Computed values

crystal & system & theory & remark & shortest Ti-Ni distance from the solute [Å] & shortest Ti-Si distance from the solute [Å] & shortest Ti-C distance from the solute [Å] & shortest Ti-Al distance from the solute [Å] & Bader charge on the Ti solute atom [e] & local magnetic moment of the Ti solute from Hirshfeld analysis [Bohr magnetons] \\
\hline
Al-site Ti at the commensurate NiAl(110)/3C-SiC(111) heterointerface, Si-terminated on the SiC side & most stable site, one solute atom per 1.16 nm², matched at 10:14 surface cells, rotated by 10.9°, SiC strained by 1.4% and -0.6% & r2SCAN meta-GGA & an idealized interface, with no sites tried inside the SiC & 2.42 & 2.59 & 2.66 & 2.88 & 1.42 & 0.00 \\